Computed values

Crystal	System	Theory	Remark	Δ$_r$E for separately adsorbed species [eV]
reaction Ru(Me-amd)2(CO)2* → Ru(Me-amd)(CO)2* + Me-amd* on Al-terminated RuAl(100)	Me-amd: N,N'-dimethylacetamidinate	r2SCAN+rVV10//rev-vdW-DF2	this method puts whole depositions too far uphill	-3.81